According to r2SCAN+rVV10, WNaRbS4 (P2_1/m) has an electron density of states mass of 1.2 m_e, an effective density of conduction states at 300 K of 3.2e+19 per cm³, a distance to the next conduction band of 0.43 eV, a hole mass of 1.6 m_e, a hole density of states mass of 3.9 m_e and an effective density of valence states at 300 K of 2e+20 per cm³.

According to r2SCAN meta-GGA, RhNi4Sc (F-43m) has an energy of formation of -0.31 eV/atom.